HfTi2N3 (I4/mmm) by GGA-PBEsol => N(E) within ~0.2 eV of EF 0.352 states/eV per atom, Voigt–Reuss–Hill shear modulus 183.1 GPa, isotropic Young's modulus in the Voigt–Reuss–Hill (VRH) scheme 452.7 GPa, C11 542.3 GPa, C12 223.8 GPa, C13 116.0 GPa
Sc₃Al, (111) slab, ≈10 Å thick, Sc → Zr substitution at the outermost Sc sites by GGA-PBEsol => N(E) within ~0.2 eV of EF 1.335 states/eV per atom
(100) tetragonal TiNbO₄ surface (I4̄m2, tetragonal), film thickness 7.8 Å by WC => N(E) within ~0.2 eV of EF 0.227 states/eV per atom, maximum spin magnetic moment on a single atom 0.001 μ_B
(101̄0) hexagonal Ta₅NbN₆ surface (P6̄2m, hexagonal), film thickness 4.5 Å by GGA-PBEsol => N(E) within ~0.2 eV of EF 0.910 states/eV per atom